Computed values

When undoped YTiO3 (Pnma) is measured, the band gap is 1.0 eV (Mott gap, approximate).
Q: What does HSE12s give for a nitrogen atom occupying an oxygen lattice site (4-fold site) in GdFeO3-type YTiO3 (1 in every 24 substituted)?
A: The calculated largest energy gap near the Fermi level is 1.866 eV, the calculated HOMO-LUMO gap is 1.540 eV, the net spin magnetization integrated over the cell is 7 Bohr magnetons and the max. atomic spin moment m_s is 0.754 Bohr magnetons.

Experimentally, WO3 (P21/c) has a band gap of 2.7 eV.
Task: estimate the AM05 result for WO3 (Pm-3m).
Answer: calculated largest energy gap near the Fermi level 0.548 eV and calculated HOMO-LUMO gap 0.548 eV